Formula	Space group	Case	Theory	Remark	Result
Ta5NbN6	Pmm2	-	PET-OMAD-S (machine-learned potential)	-	lowest optical phonon at the zone centre (negative if imaginary) 116.3 cm⁻¹
RhCu3	Cmmm	+0.75% biaxial strain in the (001) plane	DFT-PBEsol	-	lowest optical phonon at the zone centre (negative if imaginary) 86.76 cm⁻¹
hexagonal La2O3	P-3m1	-2.4% biaxial strain in the (0001) plane	MS2	-	lowest optical phonon at the zone centre (negative if imaginary) 101.0 cm⁻¹
barium tetrafluorostannate	P4/nmm	+1% uniaxial strain along [110]	PBE+D3(BJ)	-	lowest optical phonon at the zone centre (negative if imaginary) 33.12 cm⁻¹; mean electronic relative permittivity 3.160; long-wavelength refractive index (mean over directions) 1.778
ordered Mg0.5Zn0.5O	Pmn21	-3% uniaxial strain along [010]	MACE-MPA-0 (machine-learned potential)	-	lowest optical phonon at the zone centre (negative if imaginary) 106.6 cm⁻¹
BGaAlP3	Imm2	-	PET-MAD-S 1.6 (machine-learned potential)	-	lowest optical phonon at the zone centre (negative if imaginary) 121.8 cm⁻¹
MoZrN2	P-6m2	-	PET-OMAD-S (machine-learned potential)	-	lowest optical phonon at the zone centre (negative if imaginary) 150.1 cm⁻¹
CuInNF	P3m1	-	BLYP	-	lowest optical phonon at the zone centre (negative if imaginary) -104.9 cm⁻¹
Ti3VSi4	Pmmm	-	MACE-MPA-0 (machine-learned potential)	-	lowest optical phonon at the zone centre (negative if imaginary) 60.57 cm⁻¹
Li4SrSe2I2	P4/mmm	-	DFT-PBEsol	-	lowest optical phonon at the zone centre (negative if imaginary) 21.85 cm⁻¹
cadmium chloride	-	sheet	DFT-PBEsol	-	lowest optical phonon at the zone centre (negative if imaginary) 125.7 cm⁻¹
TiO2	P42/nmc	-	DFT-PBE	doubtful	lowest optical phonon at the zone centre (negative if imaginary) -49.70 cm⁻¹